Computed values

1. CuZnAlSe$_3$ (space group Cm): r²SCAN mean bond length between the Al site and its 4 nearest neighbours 2.413 angstrom
2. 2H-SnS$_2$, +1.6% [11$\bar{2}$0] uniaxial strain: r2SCAN+D3(BJ) computed energy gap 1.59 eV [experiment: unstrained SnS2 (berndtite, P-3m1): band gap = 2.1 eV]
3. Nb4CN3 (space group Cmm2): GGA-PBEsol density of states within about 0.2 eV of the Fermi energy 0.395 states/eV per atom, polycrystalline shear modulus in the Voigt-Reuss-Hill approximation 200.5 GPa, VRH Young's modulus 498.7 GPa, Poisson's ratio (Voigt–Reuss–Hill average) 0.244, polycrystalline longitudinal sound velocity 8.499 km s⁻¹, polycrystalline transverse sound velocity 4.947 km s⁻¹
4. wolframite-type MgWO$_4$, +2% (001) biaxial strain: SCAN+rVV10 strain energy 6.755 meV/atom, avg. in-plane stress (+ = tension) 5.081 GPa
5. SrAu$_5$Zn (space group I$\bar{4}$m2): PET-OMat-S (machine-learned potential) lowest Γ-point phonon frequency excluding acoustic modes (imaginary reported as negative) 24.82 cm⁻¹
6. Cu2GeTe3 (space group Imm2): LDA (remark: doubtful: it includes the strain energy of another functional's geometry) formation energy per atom -0.05 eV per atom [experiment: Cu2GeTe3 (phase not stated): formation enthalpy = -92 kJ/mol (298 K, EMF)]
7. FrRbAg$_2$Te$_2$ (space group P$\bar{3}$m1): PET-MAD-S 1.6 (machine-learned potential) lowest Γ-point phonon frequency excluding acoustic modes (imaginary reported as negative) 32.10 cm⁻¹
8. NaNCO (space group R$\bar{3}$): r2SCAN+D3(BJ)-ATM lowest Γ-point phonon frequency excluding acoustic modes (imaginary reported as negative) 56.77 cm⁻¹, one-third of the trace of the high-frequency dielectric tensor 2.046, directionally averaged long-wavelength refractive index 1.430, double refraction (n$_e$ − n$_o$) 0.271